Computed values

carbon diselenide in Pa-3
functional: rVV10
shear modulus (VRH average): 3.67 GPa
E_Hill: 9.78 GPa
relative energy vs. the Pbcn polymorph: -3.13 meV atom⁻¹
Poisson's ratio from the Hill-averaged bulk and shear moduli: 0.332